Crystal  Space group  Method  Phonon energy at 50% accumulation of the 77 K electrical resistivity [meV]
Y3MgN  Pm-3m  r2SCAN  6.6
MgPdPt₄Sb  P4/mmm, No. 123  r2SCAN  10
B₆Ni₁₂Y  R3̄m, No. 166  r2SCAN  18
Y2Zn17  R-3m  r2SCAN  13
PaPt3  P63/mmc  PBEsol+SOC  9.4
Ir₂Ni  Immm, No. 71  r2SCAN  17
TaGa2Al  I-4m2  r2SCAN  15
Nb3P  P42/n  PBEsol  17
Al₇Cu₁₆Er₆  Fm3̄m, No. 225  r2SCAN  11
Cu₄RuY₅  P4/mmm, No. 123  r2SCAN  9.3
RhSnY  P6̄2m, No. 189  PBEsol+SOC  4.6
AsPdSe  P2₁3, No. 198  r2SCAN  14
D019 Ir₃Mo  -  PBEsol+SOC  18
LaPd₆Si₄  P6̄m2, No. 187  r2SCAN  12
Sc5AsS4  Immm  r2SCAN  15
Ge₂RhY  Immm, No. 71  r2SCAN  12
CNY₄  Imma, No. 74  r2SCAN  16
CuIrMg₄  I422, No. 97  r2SCAN  9.8
CuInSn  F-43m  r2SCAN  11
LaB6  Pm-3m  r2SCAN  13
Pt₈Ti  I4/mmm, No. 139  PBEsol+SOC  13
B₄HoV  Pbam, No. 55  PBEsol  19
eta-phase (Nb₃Ni₂Si)  -  r2SCAN  14
B19 IrW  -  r2SCAN  17
Y2AsS  R-3m  r2SCAN  16
AlCY  Cmcm, No. 63  r2SCAN  18
TaW₇  P4/mmm, No. 123  r2SCAN  20
Ru₃Ta  P6̄m2, No. 187  r2SCAN  12
AlCu₃  P6₃/mmc, No. 194  r2SCAN  16
Al₂Ge₂Tb  P3̄m1, No. 164  r2SCAN  11
YRu4P12  Im-3  r2SCAN  19
InSbSn  P3m1, No. 156  PBEsol+SOC  6.5